Calculated properties

Task: estimate the HSE06 on r2SCAN geometries result for an In atom (bonded to 5 O; 3.58 Å from the defect) at an O vacancy holding one H (charge -1; as H on metal; the missing O was bonded to 2 In, 1 Ga and 1 Zn; nearest metals Zn at 1.9 Å, Ga at 2.0 Å, In at 2.1 Å, In at 2.4 Å and Ga at 3.4 Å) in amorphous In-Ga-Zn oxide (In:Ga:Zn = 3:1:2) (remark: such values missed their lab check, which had only other elements; a learned potential made the glass; it may ionize in a larger cell; metals trap two of the electrons, and in HSE06 such forms are almost never as stable as charge +1).
Answer: C_Q(¹¹⁵In) -185 MHz

Q: What does PBEsol on HSE06 geometries give for interstitial C in C [Fd-3m] (charge -1, spin 1/2, about C2v symmetry, nucleus: C with 4 C at 1.40 to 1.58 Å, 2.2 Å from the atom with the most spin, mean of 2 alike)?
A: The A_iso(¹³C) is 55.8 MHz, the ¹³C anisotropic hyperfine parameter b (A∥ = a + 2b) is 4.64 MHz and the integrated spin magnetization in the atom's Voronoi volume is 0.036 electrons.

Q: What does r2SCAN+rVV10 give for 1,4-di-tert-butyl-1,4-diazabutadiene adsorbed on α-cristobalite SiO2(101) with 4.9 single silanols per nm² (coverage 0.61 per nm², intact)?
A: The closest H···N hydrogen-bonding contact, surface O-H as donor is 1.58 Å and the maximum change in C–N bond length upon adsorption is 0.012 Å.

Task: estimate the rev-vdW-DF2 result for SiH₃F adsorbed on Ni-terminated δ-Ni₂Si(100) (axes b < a < c) (remark: this method missed its lab check on binding energies).
Answer: harmonic Gibbs free energy of adsorption at 10 Pa and 200 °C -0.61 eV, harmonic Gibbs free energy of adsorption at 10 Pa and 300 °C -0.36 eV and harmonic Gibbs free energy of adsorption at 10 Pa and 400 °C -0.12 eV

Q: What does hybrid DFT (HSE06) give for a Cr_Ga center in beta-gallium oxide [C2/m] (charge 0, spin 3/2, on the Ga site with 6 O at a mean 2.00 Å, about Cs symmetry, nucleus: Ga with 4 O at 1.83 to 1.87 Å, 3.35 Å from the atom with the most spin, mean of 2 alike)?
A: The C_Q(⁶⁹Ga) is 15.2 MHz, the asymmetry of the EFG tensor is 0.77, the integrated spin magnetization in the atom's Voronoi volume is 0.003 electrons, the s-projected spin magnetization within the atom's PAW sphere is 0.002 electrons and the integrated p spin density inside the atomic PAW sphere is 0.002 electrons.

Task: estimate the harmonic transition-state theory on RPBE//rev-vdW-DF2 result for the reaction H2O* + Cl* → HCl* + OH* on Mo/Si-terminated tetragonal MoSi2(110).
Answer: 200 °C forward rate constant per site at unit coverages, log10(k/s⁻¹) 1.9, 300 °C forward rate constant per site at unit coverages, log10(k/s⁻¹) 3.7, 400 °C forward rate constant per site at unit coverages, log10(k/s⁻¹) 4.9 and log10(k_rev/s⁻¹) at 300 °C, per site at unit coverages 11.6

Task: estimate the rev-vdW-DF2//r2SCAN+rVV10 result for the reaction [C5H7O2]* + Mo(PhEt)2 → [C5H7O2]Mo(PhEt)* + PhEt (Mo(PhEt)2 = bis(ethylbenzene)molybdenum) at a full inhibitor layer of acetylacetone (enol) (bound by Hacac + NH2* → C5H7O2* + NH3; 3.4 per nm²), less one molecule per cell, on amorphous Si3N4 with 4.3 NH2 and 4.3 NH per nm² (1.16 nm² cell) (remark: not checked against measurements; from a constrained structure, not a true saddle; its edge-sharing tetrahedra may be unusually reactive; one patch of a glass that a learned potential made; the slab has a lower form; the top may be a constrained point on the way into the layer).
Answer: energy of the transition state with respect to the separated reactants 0.48 eV

Task: estimate the DFT (r2SCAN) result for Co_i in amorphous Si₃N₄ (charge state 0, averaged over cells) (remark: not checked against measurements; a learned potential made the glass; charge or spin leaves the guest in some cells; the guest binds to a flaw of the glass in some cells; an electronic state is unsure; a lower path may be missing).
Answer: E_m for migration 10 Å away from the lowest-energy site 2.69 eV